Simulation summary

r2SCAN gives ZrAu2 (I4/mmm) an E<sub>f</sub> of -0.6 eV per atom.